Calculated properties

PET-OMAD-S+D3(BJ) (machine-learned potential) gives Li2MgTiSe4 [P2/m] a formation enthalpy of -1.22 eV per atom. GGA-PBEsol predicts that V4GaGeC2 [P-6m2] has a formation enthalpy of -0.59 eV per atom. r²SCAN gives In3AsS2 [Immm] a computed band gap E_g of 0.00 eV. PET-OMat-S (machine-learned potential) gives LaIrGe [P4/nmm] a min. optical phonon freq. at Γ (imag. as negative) of 95.45 cm-1. SevenNet-0 (machine-learned potential) gives Nb2Al [I4/mmm] (on the lattice of Nb2In) (remark: without LO-TO splitting) a top zone-centre optical mode of 241 cm-1. PET-OMat-S (machine-learned potential) gives Zr4N [Pm-3m] a longitudinal acoustic velocity (polycrystalline average) of 5.561 km/s, a shear sound speed (polycrystalline) of 2.937 km/s and an elastic Debye temperature θ_D of 366.4 K. PET-OMat-S (machine-learned potential) gives NaCdP [P63/mmc] a min. optical phonon freq. at Γ (imag. as negative) of -65.55 cm-1. GGA-PBEsol predicts that Ag4S3O3 [P1] ((100) in-plane biaxial strain of +1%) (remark: doubtful: the gap is so narrow that the bands may be crossed or inverted) has a computed minimum direct band gap of 0.137 eV. r²SCANh predicts that BaCaSe2 [R-3m] has a computed band gap E_g of 2.84 eV. r²SCAN predicts that CaMg2P2O8 [P-3] has a formation enthalpy of -2.92 eV per atom. r²SCAN gives RbKAuAs [Ama2] (at a pressure of 1.5 GPa) a min. optical phonon freq. at Γ (imag. as negative) of 45.59 cm-1. rVV10 gives GeSb2S2Te2 [R3m] a formation enthalpy of -0.23 eV per atom.